When C at the Σ13 (510)[001] symmetric tilt grain boundary in fcc Cu (one solute atom per 0.98 nm²) is calculated with DFT (r2SCAN) (remark: not checked against measurements), the free-surface segregation energy from an interstitial site in bulk Cu (negative if bound) (solute at its most stable site on either fracture surface) is -1.13 eV.